compound & symmetry & case & functional & remark & a$_{iso}$(¹¹⁹Sn) [MHz] & ¹¹⁹Sn dipolar hyperfine coupling T (A∥ = a$_{iso}$ + 2T) [MHz] \\
\hline
rutile tin dioxide & #136 & Zn-N pair ($\mathrm{Zn_{Sn}}$–$\mathrm{N_{O}}$), charge 0, spin 1/2, about C1 symmetry, nucleus: Sn with 5 O at 2.02 to 2.11 Å and 1 N at 2.16 Å, 2.16 Å from the atom with the most spin & HSE06 & the isotropic part lacks core polarization & 303 & 9.37 \\